First-principles data

crystal, space group, functional, calculated smallest valence-to-conduction band gap at the same k-point [eV]
Cd2SSeTe2Zn2, P3m1, optB88-vdW+U, 0.592
Au3RbSe2, P-3m1, r²SCAN, 2.197